formula	space group	case	functional	remark	¹⁹F hyperfine A-tensor eigenvalue with the smallest absolute value [MHz]	¹⁹F principal hyperfine coupling constant (intermediate in magnitude) [MHz]	¹⁹F hyperfine A-tensor eigenvalue with the largest absolute value [MHz]	core-electron contribution A_1c to the ¹⁹F Fermi contact term [MHz]
θ-Al₂O₃	-	complex formed by fluorine on the oxygen site and magnesium on the aluminum site, charge +1, spin 1/2, on the O site with 3 Al at a mean 1.83 Å and the Al site with 6 O at a mean 1.93 Å, about C1 symmetry, nucleus: F with 2 Al at 1.78 to 2.09 Å and 1 Mg at 2.13 Å, part of the defect, 3.11 Å from the atom with the most spin	HSE06	HSE06, which gave the structure, may spread the hole too far; in a test radical the isotropic part was over 25% off the all-electron value	-0.16	-4.16	-4.87	0.20
monoclinic HfO2	P21/c	F on O's site next to Zr on Hf's site, charge 0, spin 1/2, on the O site with 3 Hf at a mean 2.08 Å, about C1 symmetry, nucleus: F with 2 Hf at 2.10 to 2.25 Å and 1 Zr at 2.22 Å, part of the defect, 2.22 Å from the atom with the most spin	HSE06	in a test radical the isotropic part was over 25% off the all-electron value	-10.9	-13.0	66.8	-13.9
wurtzite GaN	-	complex formed by cadmium on the gallium site and fluorine on the nitrogen site, charge 0, spin 1/2, about C1 symmetry, nucleus: F with 2 Ga at 1.96 Å and 1 Cd at 2.36 Å, part of the defect, 2.48 Å from the atom with the most spin	HSE06	this charge is never the stable one; in a test radical the isotropic part was over 25% off the all-electron value	1472	1473	1735	-23.9